Compound, Symmetry, Functional, Remark, Calculated lowest direct band-to-band transition energy minus band gap in DD-RSH-CAM [eV]
Ac₂NI₃, Pbcn, DD-RSH-CAM with spin-orbit coupling, -, 0.00
MgGeO₃, P2₁/m, DD-RSH-CAM with spin-orbit coupling, -, 0.05
MgCN₂, I-42d, DD-RSH-CAM, -, 0.29
MgSe, I-43m, DD-RSH-CAM with spin-orbit coupling, -, 0.24
wolframite-type InVO4, P2/c, DD-RSH-CAM with spin-orbit coupling, -, 0.00
Rb2GeF6, P63mc, DD-RSH-CAM with spin-orbit coupling, -, 0.00
monazite NdPO₄, -, DD-RSH-CAM, 4f levels left out, 0.06
Ga₂O₃, Cc, DD-RSH-CAM with spin-orbit coupling, -, 0.00